α-cristobalite SiO2(101) with a single-silanol density of 4.9 nm⁻², band of the bend of OH bonded to Si (the 3rd highest in wavenumber of 3 such; 3 modes per cell) at the reacting site after the step O-H* + Si(nPr)(OMe)3 → O-Si(nPr)(OMe)2* + MeOH, cell area 1.6 nm² by r2SCAN+rVV10 (remark: the product may have lower forms) → portion of the band attributable to the stated motion 78 %